Computed values

With DD-PBE0 on HSE06 geometries, we obtain for a pair made of yttrium-site silicon and the oxygen vacancy in cubic yttrium(III) oxide (Ia-3, No. 206) (charge +2, spin 1/2, on the Y site with 6 O at a mean 2.28 Å, about C1 symmetry, nucleus: Y with 5 O at 2.20 to 2.51 Å, 4.01 Å from the atom with the most spin) (remark: hardly checked against measurements for such a metal; the orbital term is left out, and may be large; the isotropic part lacks core polarization) an isotropic hyperfine constant a of yttrium-89 of -63.6 MHz and an Y-89 axial HFCC b (A∥ = a_iso + 2b) of -5.49 MHz. With hybrid DFT (HSE06), we obtain for a pair made of hafnium-site yttrium and a hydrogen interstitial defect in monoclinic hafnium dioxide (charge -1, spin 1/2, about C1 symmetry, nucleus: Y with 7 O at 2.15 to 2.35 Å and 1 H at 2.73 Å, part of the defect, 4.23 Å from the atom with the most spin) (remark: hardly checked against measurements for such a metal; this charge is never the stable one; the isotropic part lacks core polarization) an isotropic hyperfine constant a of yttrium-89 of 0.00 MHz and an Y-89 axial HFCC b (A∥ = a_iso + 2b) of -0.03 MHz.